Simulation summary

crystal; symmetry; system; method; remark; result; measured
4H-SiC; P63mc; iron atom occupying a silicon lattice site (Fe_Si), energetically preferred configuration in each charge state; HSE06; not checked against measurements; "change in defect formation energy at -1.5% volumetric strain under hydrostatic deformation, charge state 0 71 meV; change in defect formation energy at +1.5% volumetric strain under hydrostatic deformation, charge state 0 -72 meV; change in defect formation energy at -2% biaxial strain in the (001) plane for charge state 0 81 meV; change in defect formation energy at +2% biaxial strain in the (001) plane for charge state 0 -129 meV; E_form(ε = -1%) − E_form(ε = 0), uniaxial σ ∥ [100], q = 0, lowest-energy orientation -35 meV; E_form(ε = +1%) − E_form(ε = 0), uniaxial σ ∥ [100], q = 0, lowest-energy orientation -72 meV"; -
a-InGaZnO (In:Ga:Zn = 1:3:6); -; Zn atom (bonded to 4 O at 1.93 to 1.97 Å), pristine, quenched model 3; LAK on r2SCAN geometries; "such values missed their lab check; a learned potential made the glass"; ⁶⁷Zn C_Q 13.2 MHz; -
polar orthorhombic Hf0.5Zr0.5O2 (space group 29) with cation-site Lu at 6.25% and compensating O vacancies on 1.56% of the O sublattice; -; mechanically free, single Hf15Zr15Lu2O63 SQS, monodomain, long axis as 1, polarization as 3, sign of P taken from the fluorite reference; LDA; not checked against measurements; "stiffness matrix element C11 398 GPa; stiffness matrix element C22 393 GPa; stiffness matrix element C33 385 GPa; stiffness matrix element C23 136 GPa; stiffness matrix element C13 134 GPa; stiffness matrix element C12 167 GPa"; -
W(CO)6 on fully dehydroxylated α-quartz SiO2(0001), closed by siloxane bridges; -; associative (non-dissociative) adsorption at 0.70 nm⁻²; RPBE-D3//r2SCAN+rVV10; not checked against measurements; adsorption energy, defined as E(adsorbate/surface) − E(surface) − E(free adsorbate) -0.39 eV; -
Cu3Al; Pmmn; with the a axis shorter than b; PBEsol; not checked against measurements; "G/A (ballistic) across (001) 0.946 ×10¹⁵ S/m²; G/A (ballistic) across (100) 1.06 ×10¹⁵ S/m²; G/A (ballistic) across (010) 0.956 ×10¹⁵ S/m²; G/A (ballistic) across (110) 1.01 ×10¹⁵ S/m²; G/A (ballistic) across (101) 1.03 ×10¹⁵ S/m²; G/A (ballistic) across (011) 0.975 ×10¹⁵ S/m²"; -
V_O near the a-HfO2/a-SiO2 interface; -; 0.8 Å into the amorphous SiO2 from interface 1, total charge +2, reaction: H in the O vacancy + H on a nearby anion → the vacancy + H2; HSE06; "one path at one site in one model; an end point may not be fully relaxed; may include a change elsewhere in the stack; more than one step, with one saddle converged; the products have a lower arrangement; not checked against measurements"; reverse barrier 1.07 eV; -
diamond-cubic Ge; Fd-3m; antimony at a substitutional site (Sb_Ge); HSE06 + a hydrogenic model with r2SCAN's band mass; "an unsure finite-size correction; spin-orbit coupling matters here, and is left out; too shallow, from the light mass at Γ; this method missed its lab check"; "ε(+1/0) − E_v 0.76 eV; E_c − ε(+1/0) 0.00 eV"; "Ge (Fd-3m): defect level below the conduction band = 10.32 meV (for Sb, donor, ground state 1s(A1)); Ge (diamond, Fd-3m): defect level below the conduction band = 0.01 eV (for Sb, shallow donor)"
amorphous InGaO_x (In/Ga = 1/2); -; "Ga atom (bonded to 4 O; 1.74 Å from the defect) at an O vacancy (charge +2; the missing O was bonded to 1 In and 2 Ga; nearest metals Ga at 1.7 Å, Ga at 1.9 Å, In at 2.2 Å, In at 3.2 Å and Ga at 3.5 Å)"; r2SCAN; "such values missed their lab check; a learned potential made the glass"; "⁷¹Ga NMR quadrupolar coupling parameter C_Q -20.4 MHz; η (EFG) 0.55"; -